In experiments on CdS (sphalerite, F-43m), the band gap is 2.42 eV (298 K). At the rev-vdW-DF2 level, CdS in P63mc shows a calculated smallest direct gap of 0.883 eV.